Within GGA-PBEsol, the band of the bend of OH bonded to two Al (the 2nd highest in wavenumber of 3 such; one mode per cell) at the reacting site before the step O-H* + HfCl4 → O-HfCl3* + HCl on surface-hydroxylated α-Al2O3(0001) with bridge-bonded OH at an areal density of 15.3 nm⁻² (1.4 nm² cell) (remark: not checked against measurements; less sure, as it couples to atoms that were held; rough, from few k-points) is found to have an IR intensity per cell summed over both in-plane directions of 13 km/mol.

The band of the bend of OH bonded to Si (the highest in wavenumber of 3 such; one mode per cell) at the reacting site after the step O-H* + SiH3(NiPr2) → O-SiH3* + HNiPr2 on amorphous SiO2 with 4.1 OH per nm² (1.5 nm² cell) was studied in r²SCAN+rVV10 (remark: not checked against measurements; one small patch, and a learned potential made the glass; the product may have lower forms), where its per-cell infrared absorption intensity for light polarized normal to the surface equals 38 km/mol.

Within GGA-PBEsol, the band of the symmetric N-H stretch of weakly hydrogen-bonded NH2 bonded to Si (2 modes per cell) at the reacting site before the step N-H* + SiMe2(NMe2)2 → N-SiMe2(NMe2)* + HNMe2 on β-Si3N4(0001) surface terminated with 6.0 NH2 and 6.0 NH per nm² (1.5 nm² cell) (remark: not checked against measurements) is found to have a per-cell infrared absorption intensity for light polarized normal to the surface of 3.9 km/mol.

The band of the bend of GeH bonded to three Ge (2 modes per cell) at the reacting site before the step SiH4(g) → SiH3* + H* (at two bonded surface atoms (bare Ge and bare Ge)) on otherwise hydrogen-covered germanium (110) face (1.4 nm² cell) was studied in GGA-PBEsol (remark: not checked against measurements), where its per-cell infrared absorption intensity for light polarized normal to the surface equals 1.2 km/mol.

The band of the Ge-H stretch of GeH bonded to Ge and two Si (one mode per cell) at the reacting site after the step Si2H6(g) → Si2H5* + H* (at two bonded surface atoms (bare Ge and bare Ge)) on otherwise hydrogen-covered silicon (110) face (1.3 nm² cell) was studied in r²SCAN+rVV10 (remark: not checked against measurements; this method's intensities are noisy on Si and Ge, and weak ones by twofold or more; the product may have lower forms), where its per-cell infrared absorption intensity for light polarized normal to the surface equals 11 km/mol.

The band of the torsion of OH bonded to Hf (mixed with the Hf-O stretch of OH bonded to Hf; 4 modes per cell) at the reacting site before the step O-H* + HfI4 → O-HfI3* + HI on hydroxylated (-111)-oriented monoclinic HfO2 surface with 2.3 × 10¹⁴ terminal and 2.3 × 10¹⁴ bridging OH per cm² (1.3 nm² cell) was studied in GGA-PBEsol (remark: not checked against measurements; less sure, as it couples to atoms that were held), where its per-cell infrared absorption intensity for light polarized normal to the surface equals 28 km/mol.

Within GGA-PBEsol, the band of the bend of SiH bonded to three C (10 modes per cell) at the reacting site before the step Si-H* + HfCl4 → Si-HfCl3* + HCl on 4H-SiC(0001) surface with each topmost Si atom terminated by one H (1.0 nm² cell) (remark: not checked against measurements) is found to have a per-cell infrared absorption intensity for light polarized normal to the surface of 0.0 km/mol.

The band of the umbrella of GeH3 bonded to Si (one mode per cell) at the reacting site after the step GeH4(g) → GeH3* + H* (at the two atoms of one dimer (bare Si and bare Si)) on clean Si0.75Ge0.25(001)-2×1 (2.4 nm² cell) was studied in r²SCAN+rVV10 (remark: not checked against measurements; this method's intensities are noisy on Si and Ge, and weak ones by twofold or more; the product may have lower forms), where its per-cell infrared absorption intensity for light polarized normal to the surface equals 86 km/mol.